First-principles data

Q: What does GGA-PBEsol give for rhombohedral MgZnSe₂ in R3m?
A: The atomic volume is 24.2 Å³/atom.

Task: estimate the r2SCAN-L result for tetragonal ScZnBi in I4/mmm (lattice fixed to that of TiZnBi).
Answer: electronic DOS in a window of about ±0.2 eV centered on the Fermi energy 0.697 states/eV per atom

Task: estimate the vdW-DF-cx result for orthorhombic AgZn₅ in Cmmm.
Answer: electronic DOS in a window of about ±0.2 eV centered on the Fermi energy 0.285 states/eV per atom

Task: estimate the GGA-PBEsol result for orthorhombic Al₅Ga₃N₈ in C222 (+1.5% uniaxial deformation along [100]).
Answer: hole eff. mass (directional harmonic avg.) 0.785 m_e, energy difference ΔE with respect to the unstrained lattice 2.760 meV/atom and uniaxial stress (tension positive) 6.743 GPa

Task: estimate the B3PW91 result for SiSn in P63mc.
Answer: computed direct band gap 1.204 eV

Task: estimate the rev-vdW-DF2 result for monoclinic GaBiS in C2/m.
Answer: atomic volume 27.0 Å³/atom

Q: What does MACE-MPA-0 (machine-learned potential) give for tetragonal Ta₅WCo₄ in P4/mmm?
A: The second-order elastic constant C44 is 43.10 GPa, the Poisson's ratio (Hill) is 0.393, the longitudinal sound velocity vl (polycrystalline) is 4.376 km/s, the shear sound speed (polycrystalline) is 1.837 km/s and the θD^el is 252.0 K.

Task: estimate the r²SCAN result for orthorhombic Ga₆AlPSb₆ in Imm2.
Answer: computed direct band gap 0.645 eV

Q: What does GGA-PBEsol give for Ni4Au5 in I4/mmm?
A: The net magnetization is 0.11 μB/atom.

Task: estimate the DFT-LDA result for Ba6IrO in P-31m.
Answer: electronic DOS in a window of about ±0.2 eV centered on the Fermi energy 0.942 states/eV per atom

Task: estimate the LAK result for tetragonal ZrTiPd₂ in P4/mmm.
Answer: formation energy from the elements -0.45 eV/atom

Q: What does mTASK give for monoclinic CsNa₂TaSe₃O in Cm (under 3 GPa)?
A: The computed band gap is 3.83 eV.

Task: estimate the r2SCAN+rVV10 result for VHfS2Se2 in C2/m.
Answer: net magnetization 0.17 μB/atom

Q: What does r²SCAN give for orthorhombic RhAuCu₄ in Pmmm?
A: The formation energy from the elements is 0.02 eV/atom.

Task: estimate the GGA-PBEsol result for orthorhombic CoPt₆Pd₅ in Cmmm.
Answer: electronic DOS in a window of about ±0.4 eV centered on the Fermi energy 1.407 states/eV per atom, spin polarisation in the vicinity of the Fermi level -19.74 % and maximum site-projected spin moment 2.101 Bohr magnetons

Task: estimate the PET-OMat-S (machine-learned potential) result for VCuGa2 in P4/mmm (remark: without LO-TO splitting).
Answer: highest Γ-point phonon frequency 272 cm-1

Q: What does DFT-LDA give for WMoN2 in P-6m2?
A: The electronic DOS in a window of about ±0.2 eV centered on the Fermi energy is 0.535 states/eV per atom and the mean Fermi speed is 6.178 10⁵ m/s.

Q: What does PET-OMat-S (machine-learned potential) give for cubic HfSb in P2₁3?
A: The longitudinal sound velocity vl (polycrystalline) is 3.852 km/s, the shear sound speed (polycrystalline) is 1.984 km/s and the θD^el is 234.9 K.

Q: What does GGA-PBEsol give for monoclinic Ba₄CoAu in C2/m?
A: The formation energy from the elements is -0.05 eV/atom.

Task: estimate the PET-OMAD-S (machine-learned potential) result for tetragonal ScAuPb₅ in P4/mmm (remark: without LO-TO splitting).
Answer: highest Γ-point phonon frequency 103 cm-1

Q: What does HSE give for monoclinic PbCd₂SnSe₄ in C2?
A: The computed band gap is 0.36 eV.

Task: estimate the GGA-PBEsol result for tetragonal CoAg₅ in P4/mmm.
Answer: D_calc 10.59 g cm⁻³, average nearest-neighbor distance 2.734 angstrom, unit cell dimension a 2.787 angstrom, cell parameter along the c axis 12.08 angstrom and Ag-site bond length averaged over the 12 nearest neighbours 2.827 angstrom

Task: estimate the MACE-MPA-0 (machine-learned potential) result for tetragonal EuPd₂Si₂ in P4/nmm.
Answer: atomic volume 18.3 Å³/atom

Task: estimate the r2SCAN+D3(BJ) result for orthorhombic selenium in Cmme (under 6 GPa).
Answer: electronic DOS in a window of about ±0.4 eV centered on the Fermi energy 0.515 states/eV per atom